First-principles data

Compound  Symmetry  System  Theory  Remark  Electron affinity [eV]
Bi2S2Se  -  atomically thin sheet  r²SCAN+D3(BJ)  doubtful  5.0
Sb2SeTe2  Cm  atomically thin sheet, 2-layer  rev-vdW-DF2  doubtful  4.9